Simulation summary

At the PBEsol+DMFT level, HfCo8 intermetallic [I4/mmm] shows a largest long-lived d-shell local moment in the paramagnetic state of 0.635 μ_B and a maximum equal-time d-shell moment of 1.552 μ_B.

At the PBEsol+DMFT level, CaRhBi2 [P4/nmm] shows a largest long-lived d-shell local moment in the paramagnetic state of 0.139 μ_B, a maximum equal-time d-shell moment of 1.129 μ_B and a quasiparticle mass renormalization of 1.125.

At the PBEsol+DMFT level, a Sc atom occupying a Fe lattice site (Sc_Fe) in FeB (iron monoboride) [Cmcm] (1 in every 12 substituted) shows a largest long-lived d-shell local moment in the paramagnetic state of 1.095 μ_B and a maximum equal-time d-shell moment of 1.980 μ_B.

According to PBEsol+DMFT, a (110) slab of MnRh2Ga intermetallic [Fm-3m] (8.4 Å thick layer) has a largest long-lived d-shell local moment in the paramagnetic state of 4.090 μ_B and a maximum equal-time d-shell moment of 4.174 μ_B.

At the PBEsol+DMFT level, a Li atom occupying a Ni lattice site (Li_Ni) (site 2 of 4) in MnPt2Ni5 intermetallic [Pmmm] (1 in every 20 substituted) shows a largest long-lived d-shell local moment in the paramagnetic state of 3.591 μ_B and a maximum equal-time d-shell moment of 3.751 μ_B.

According to PBEsol+DMFT, a neutral Co antisite on the Pd site (Co_Pd) in antiperovskite Co3PdN (35-atom host supercell) has a largest long-lived d-shell local moment in the paramagnetic state of 1.776 μ_B and a maximum equal-time d-shell moment of 1.952 μ_B.

According to PBEsol+DMFT, MnPdTe [R3m] has a largest long-lived d-shell local moment in the paramagnetic state of 4.179 μ_B and a maximum equal-time d-shell moment of 4.234 μ_B.

According to PBEsol+DMFT, SrCu2O3 (strontium copper oxide) [Cmmm] has a largest long-lived d-shell local moment in the paramagnetic state of 0.794 μ_B and a maximum equal-time d-shell moment of 0.920 μ_B.

According to PBEsol+DMFT, the (11-20) surface of MgVN2 [R-3m] (7.2 Å film) has a largest long-lived d-shell local moment in the paramagnetic state of 0.782 μ_B, a maximum equal-time d-shell moment of 1.766 μ_B and a quasiparticle mass renormalization of 1.879.

At the PBEsol+DMFT level, NbIrZn intermetallic [P-62m] shows a largest long-lived d-shell local moment in the paramagnetic state of 0.129 μ_B and a maximum equal-time d-shell moment of 1.742 μ_B.

At the PBEsol+DMFT level, TiMnAl2 intermetallic [P4/mmm] shows a largest long-lived d-shell local moment in the paramagnetic state of 2.754 μ_B and a maximum equal-time d-shell moment of 3.095 μ_B.

At the PBEsol+DMFT level, a Mg atom occupying a Mn lattice site (Mg_Mn) in L10 manganese aluminum (1 in every 16 substituted) shows a largest long-lived d-shell local moment in the paramagnetic state of 2.767 μ_B and a maximum equal-time d-shell moment of 3.104 μ_B.

According to PBEsol+DMFT, La3CrAl3Ge2 (lanthanum chromium aluminum germanide) [P-62m] has a largest long-lived d-shell local moment in the paramagnetic state of 3.441 μ_B and a maximum equal-time d-shell moment of 3.687 μ_B.

According to PBEsol+DMFT, Rh3Co5 [P2/m] has a largest long-lived d-shell local moment in the paramagnetic state of 1.029 μ_B, a maximum equal-time d-shell moment of 1.726 μ_B and a quasiparticle mass renormalization of 2.325.

At the PBEsol+DMFT level, a Hf atom occupying a Ta lattice site (Hf_Ta) in TaMn2Ge (tantalum manganese germanide) [P4/mmm] (1 in every 8 substituted) shows a largest long-lived d-shell local moment in the paramagnetic state of 0.606 μ_B and a maximum equal-time d-shell moment of 1.944 μ_B.

At the PBEsol+DMFT level, a neutral S antisite on the Mn site (S_Mn) (6-fold site) in Y3Mn3S8 (yttrium manganese sulfide) [R-3m] (28-atom host supercell) (remark: not the ground state) shows a largest long-lived d-shell local moment in the paramagnetic state of 4.491 μ_B and a maximum equal-time d-shell moment of 4.539 μ_B.

At the PBEsol+DMFT level, Ca2CdCuO4 [Cmmm] shows a largest long-lived d-shell local moment in the paramagnetic state of 0.108 μ_B, a maximum equal-time d-shell moment of 0.670 μ_B and a quasiparticle mass renormalization of 1.222.

At the PBEsol+DMFT level, a (100) slab of Cu2FeSnS4 (copper iron tin sulfide) [I-42m] (10.8 Å thick layer) (remark: not the ground state) shows a largest long-lived d-shell local moment in the paramagnetic state of 2.987 μ_B and a maximum equal-time d-shell moment of 3.118 μ_B.

According to PBEsol+DMFT, a neutral W vacancy (site 1 of 2) in TaW2CrN4 [P1] (32-atom cell) has a largest long-lived d-shell local moment in the paramagnetic state of 1.949 μ_B and a maximum equal-time d-shell moment of 2.612 μ_B.

At the PBEsol+DMFT level, an Al atom occupying a Mn lattice site (Al_Mn) in beta-manganese(IV) oxide [P42/mnm] (1 in every 8 substituted) shows a largest long-lived d-shell local moment in the paramagnetic state of 2.789 μ_B and a maximum equal-time d-shell moment of 3.030 μ_B.

At the PBEsol+DMFT level, a N atom occupying a C lattice site (N_C) (site 5 of 7) in V2Nb3Ta2C7 (vanadium niobium tantalum carbide) [R3m] (with 14.3% nitrogen) shows a largest long-lived d-shell local moment in the paramagnetic state of 0.335 μ_B and a maximum equal-time d-shell moment of 1.811 μ_B.

According to PBEsol+DMFT, Ni7Al intermetallic [I4/mmm] has a largest long-lived d-shell local moment in the paramagnetic state of 0.281 μ_B, a maximum equal-time d-shell moment of 1.041 μ_B and a quasiparticle mass renormalization of 1.956.

According to PBEsol+DMFT, an As atom occupying a Co lattice site (As_Co) (next to 3 B) in Co23B6 (cobalt boride) [Fm-3m] (1 in every 23 substituted) has a largest long-lived d-shell local moment in the paramagnetic state of 1.321 μ_B and a maximum equal-time d-shell moment of 1.810 μ_B.

According to PBEsol+DMFT, a Ta atom occupying a Zr lattice site (Ta_Zr) in ZrNbCo4 intermetallic [F-43m] (1 in every 4 substituted) has a largest long-lived d-shell local moment in the paramagnetic state of 0.335 μ_B and a maximum equal-time d-shell moment of 1.772 μ_B.